First-principles data

Task: estimate the DFT (r2SCAN) result for substitutional Cd on the Pd site (CdPd) (13-fold site) in As2 Pd8 Sn1 [P-1] (1 in 24).
Answer: energy of substitution 0.03 eV

Q: What does DFT (LDA) give for As substituting for Se (site 2 of 2) in Cu2CdSnSSe3 [Cm] (1 in 12) (remark: doubtful: it includes the strain energy of another functional's geometry)?
A: The energy of substitution is 1.05 eV.

Task: estimate the PET-OMat-S (machine-learned potential) result for Mo substituting for Al in Ti3AlC [R-3m] (1 in 7).
Answer: energy of substitution 1.83 eV

Task: estimate the DFT-PBEsol result for substitutional Mn on the Ti site (MnTi) in L12 TiRh3 (1 in 8).
Answer: energy of substitution 2.27 eV